Computed values

SnMnF6 (R-3, rhombohedral) by r2SCAN+rVV10 => largest atomic moment 4.23 μB, magnetisation 0.00 T, lead of parallel spins over the best other order -4 meV per magnetic atom
reidite (ZrSiO4) by DD-r2SCANH with spin-orbit coupling => excess of the least direct gap over the band gap by DD-r2SCANH 0.10 eV